DFT results

r2SCAN run on GaAs (F-43m), relaxed shear on the (111) plane in the [11-2] direction at a fixed hydrostatic pressure of −2 GPa, stress and strain measured from equilibrium at that pressure finished: shortest interatomic distance d(Ga–As) at the highest stress for pairs that were neighbours before straining = 2.46 Å, largest separation of initially neighbouring gallium and arsenic atoms at the highest stress reached = 2.60 Å